Simulation summary

According to r²SCAN, cubic rocksalt (B1) ZnS with 50% magnesium substitution on the cation sublattice (stress-free, Zn24Mg24S48 SQS supercell, one configuration) (remark: the same calculation in r2SCAN+rVV10 missed its lab check) has a ΔE relative to wurtzite of 284.1 meV per formula unit.